am-InGaZnO4, O atom (neighbours Ga at 1.83 Å (which has 4 O), Ga at 1.88 Å (4 O), Zn at 1.97 Å (4 O); 2.42 Å from the defect) at interstitial H (charge 0; as H on metal; nearest metals Zn at 1.7 Å, Zn at 2.7 Å, Zn at 2.8 Å, Ga at 2.9 Å and Zn at 3.0 Å) by LAK on r²SCAN geometries (remark: a learned potential made the glass; this form is never the stable one in HSE06) => s-channel spin population in the atom's projector augmented-wave sphere 0.008 electrons, p-orbital spin population in the atom's PAW sphere 0.083 electrons
low-cristobalite SiO2 (101) facet terminated by single silanols at 4.9/nm², Sn atom (bonded to 4 O, and to 2 O of the surface) of intact adsorbed Sn(OMe)4, coverage 0.61 per nm² by r²SCAN on r²SCAN+rVV10 geometries => Bader effective charge of tin in the ground state 2.50 e, Sn Bader charge (core-hole state, incl. hole charge) 2.79 e, ΔN_Bader of the adsorbate (core-hole state minus ground state, overestimates charge transfer) 0.18